| crystal | space group | functional | mean atomic volume [A^3/atom] |
|---|---|---|---|
| NdCo2In | Pmma | PET-OMat-S (machine-learned potential) | 19.1 |